Simulation summary

| compound | space group | system | method | remark | result |
|---|---|---|---|---|---|
| NaCuGa2O4 | P-6m2 | - | WC | - | density of electronic states g(E) within roughly 0.2 eV on either side of the Fermi level 0.168 states/eV per atom |
| cubic BiCu4Pd | F-43m | - | DFT-r2SCAN | without LO-TO splitting | maximum zone-center phonon frequency (no LO-TO splitting) 293 cm⁻¹ |
| tetragonal InBF4 | I-42m | - | DFT-PBEsol | - | formation energy from the elements -2.52 eV atom⁻¹ |
| trigonal Al4In2P5As | P3m1 | on the lattice of Ga2Al4P5As | mTASK | - | calculated lowest direct band-gap energy E_dir 3.304 eV |
| orthorhombic VTaGe | Fmmm | on the lattice of TaNbGe | DFT-HSE06 | - | calculated bandgap energy 0.00 eV |
| tetragonal Al2Co3W | P4/mmm | +1.5% biaxial strain in the (001) plane | PET-OMat-S (machine-learned potential) | - | min. optical phonon freq. at Γ (imag. as negative) 121.0 cm⁻¹ |
| cubic RhCuMnHf | F-43m | on the lattice of HfMnIrRh | DFT-PBEsol | - | density of electronic states g(E) within roughly 0.2 eV on either side of the Fermi level 0.775 states/eV per atom; mean Fermi speed 3.995 10⁵ m/s; spin polarization near the Fermi level -10.09 %; largest on-site spin moment 3.756 μ_B |
| tetragonal ZnCdMg2S4 | P-42m | - | DFT-PBEsol | - | min. optical phonon freq. at Γ (imag. as negative) 67.65 cm⁻¹; ⟨ε_∞⟩ 5.051; n_avg (long-wavelength limit, mean over directions) 2.247; birefringence (n_e − n_o) -0.033 |
| orthorhombic Zn4Au3NiSr2 | Amm2 | - | AM05 | - | formation energy from the elements -0.38 eV atom⁻¹ |
| trigonal Bi4Sb2S3 | P-3m1 | +2.25% biaxial strain in the (0001) plane, other dimensions held | rVV10 | - | calculated lowest direct band-gap energy E_dir 0.509 eV |
| monoclinic Bi2Au2K2RbCs | Pm | - | MACE-MPA-0+D3(BJ) (machine-learned potential) | - | transverse elastic wave velocity in the polycrystal 1.033 km/s; Debye temperature (elastic) 103.2 K |
| monoclinic SnNi10Si | C2/m | - | AM05 | doubtful: it includes the strain energy of another functional's geometry | mixing enthalpy with respect to Cmmm Ni5Sn and Cmmm Ni5Si 23.32 meV/atom |